Compound	Space group	System	Method	Remark	Result
La4IrTeSe2	P2/m	193Ir Mössbauer spectrum	r2SCAN+rVV10	-	Ir Mössbauer ΔE_Q -8.48 mm/s; Ir-site V_zz -54.5 ×10²¹ V/m²; Ir-site field-gradient asymmetry parameter 0.22
rhombohedral lanthanum aluminate	R-3c	complex of a Ca-for-La substitution and a Mg-for-Al substitution	HSE06	a level of Ca_La–Mg_Al may be missing	E_bind (positive if bound) for Fermi energy at mid-gap -0.15 eV; E_bind (positive if bound) for Fermi energy at the conduction band edge -0.15 eV
In2Ge2O7	Fd-3m	Ge vacancy	r2SCAN with HSE06 band edges	-	number of unpaired electrons per defect of charge +4 2
ScVO2(SeO3)2	P21/c	interstitial Sc	r2SCAN with HSE06 band edges	further charges may be stable	zero-phonon transition energy for electron capture by the q = +3 defect 2.01 eV
Rb2InCrBr6	Fm-3m	-	r2SCAN+U+rVV10 shifted to the HSE06 gap	-	direct absorption coefficient at 589 nm 40 per μm
Pt4AgBi	F-43m	-	r2SCAN	-	Pt-site V_zz -23.1 ×10²¹ V/m²; Pt-site field-gradient asymmetry parameter 0.00
MgMn2Pd9	P4/mmm	-	r2SCAN with spin–orbit coupling	-	local orbital moment on Mn for spin quantisation along the c axis 0.013 μB; m_L(Mn) with spins along the a direction 0.013 μB
Zn4TeSe3	R3m	-	r2SCAN+rVV10 and r2SCAN	-	m* (hole polaron) 0.77 m₀
BaAg2O2	I41/amd	-	r2SCAN	-	polaron effective mass m*_p (electron) 2.2 m₀
HgIn4Se3	Pmn21	-	r2SCAN+rVV10	-	Hg-site V_zz 39.1 ×10²¹ V/m²; Hg-site field-gradient asymmetry parameter 0.29; Hg quadrupolar coupling magnitude 366 MHz; highest ν_NQR(Hg) 185 MHz
AgAuTe2	C2/m	-	r2SCAN+rVV10	-	Au-site V_zz -22.8 ×10²¹ V/m²; Au-site field-gradient asymmetry parameter 0.11; Au quadrupolar coupling magnitude 301 MHz; highest ν_NQR(Au) 151 MHz
Yb7Ni4InGe12	P4/m	-	r2SCAN	-	lowest plasmon excitation energy 15.40 eV; energy width ΔE of the hyperbolic window 0.00 eV
Ba2Ir2In	Immm	-	r2SCAN	-	Ir-site V_zz -12.0 ×10²¹ V/m²; Ir-site field-gradient asymmetry parameter 0.87
GaPSb (Sb content 75%)/InP heterojunction grown on InAs0.5625P0.4375(001)	-	-	HSE06 with spin–orbit coupling	the electron barrier from the first layer into the second and hole barrier from the first layer into the second missed their lab checks	E_c(InP) - E_c(GaP0.25Sb0.75) -0.316 eV
MnAl2Te4	I-42m	-	r2SCAN with spin–orbit coupling	-	m_L(Mn) with spins along the a direction 0.030 μB; Mn orbital moment for magnetization along [0 1 0.07] 0.030 μB
CrNi6Au	P4/mmm	-	r2SCAN	-	Au quadrupolar coupling magnitude 26.2 MHz; highest ν_NQR(Au) 13.1 MHz